Calculated properties

We ran r2SCAN meta-GGA on CaCo3Ga2 (P6/mmm) and found that its abs. cross section per particle volume (small sphere in water, 400–700 nm) is 18 μm²/μm³ and its abs. cross section per particle volume (small sphere in water, 700–1350 nm) is 5.7 μm²/μm³.
We ran r²SCAN+rVV10 on Sn6PTe3Se2 (C2/m) and found that its abs. cross section per particle volume (small sphere in water, 400–700 nm) is 8.6 μm²/μm³ and its abs. cross section per particle volume (small sphere in water, 700–1350 nm) is 1.5 μm²/μm³.
When InMg2Rh3 (P4/mmm) is calculated with r2SCAN meta-GGA, the abs. cross section per particle volume (small sphere in water, 400–700 nm) is 23 μm²/μm³ and the abs. cross section per particle volume (small sphere in water, 700–1350 nm) is 7.1 μm²/μm³.
We ran r2SCAN meta-GGA on AuSiSr2 (Amm2) and found that its abs. cross section per particle volume (small sphere in water, 400–700 nm) is 20 μm²/μm³ and its abs. cross section per particle volume (small sphere in water, 700–1350 nm) is 7.0 μm²/μm³.
We ran r2SCAN meta-GGA on CCoInY2 (P4/mmm) and found that its abs. cross section per particle volume (small sphere in water, 400–700 nm) is 17 μm²/μm³ and its abs. cross section per particle volume (small sphere in water, 700–1350 nm) is 6.9 μm²/μm³.
We ran r2SCAN meta-GGA on LaPdPtGa (P-3m1) and found that its abs. cross section per particle volume (small sphere in water, 400–700 nm) is 21 μm²/μm³ and its abs. cross section per particle volume (small sphere in water, 700–1350 nm) is 6.7 μm²/μm³.
We ran r2SCAN meta-GGA on Pt4Sc3 (R-3) and found that its abs. cross section per particle volume (small sphere in water, 400–700 nm) is 17 μm²/μm³ and its abs. cross section per particle volume (small sphere in water, 700–1350 nm) is 5.1 μm²/μm³.
We ran r2SCAN meta-GGA on iron (R-3m) and found that its abs. cross section per particle volume (small sphere in water, 400–700 nm) is 15 μm²/μm³ and its abs. cross section per particle volume (small sphere in water, 700–1350 nm) is 5.9 μm²/μm³.
We ran r2SCAN meta-GGA on AgSe2Te (I4mm) and found that its abs. cross section per particle volume (small sphere in water, 400–700 nm) is 16 μm²/μm³ and its abs. cross section per particle volume (small sphere in water, 700–1350 nm) is 1.4 μm²/μm³.
We ran r²SCAN+rVV10 on AsBi3Ga4 (R3m) and found that its abs. cross section per particle volume (small sphere in water, 400–700 nm) is 10 μm²/μm³ and its abs. cross section per particle volume (small sphere in water, 700–1350 nm) is 3.5 μm²/μm³.
We ran r2SCAN meta-GGA on Al2PdPt2 (P4/mbm) and found that its abs. cross section per particle volume (small sphere in water, 400–700 nm) is 21 μm²/μm³ and its abs. cross section per particle volume (small sphere in water, 700–1350 nm) is 5.6 μm²/μm³.
When Al4CoNd (Pmma) is calculated with r2SCAN meta-GGA, the abs. cross section per particle volume (small sphere in water, 400–700 nm) is 11 μm²/μm³ and the abs. cross section per particle volume (small sphere in water, 700–1350 nm) is 3.0 μm²/μm³.
When CaSiZn (Pnma) is calculated with r2SCAN meta-GGA, the abs. cross section per particle volume (small sphere in water, 400–700 nm) is 9.5 μm²/μm³ and the abs. cross section per particle volume (small sphere in water, 700–1350 nm) is 2.2 μm²/μm³.
We ran r²SCAN+rVV10 on In2Nb2S6Ta (R32) and found that its abs. cross section per particle volume (small sphere in water, 400–700 nm) is 8.8 μm²/μm³ and its abs. cross section per particle volume (small sphere in water, 700–1350 nm) is 2.4 μm²/μm³.
We ran r2SCAN meta-GGA on HfRu2Y (P4/mmm) and found that its abs. cross section per particle volume (small sphere in water, 400–700 nm) is 14 μm²/μm³ and its abs. cross section per particle volume (small sphere in water, 700–1350 nm) is 7.0 μm²/μm³.
We ran r2SCAN meta-GGA on B3RhTa (Cmcm) and found that its abs. cross section per particle volume (small sphere in water, 400–700 nm) is 12 μm²/μm³ and its abs. cross section per particle volume (small sphere in water, 700–1350 nm) is 4.5 μm²/μm³.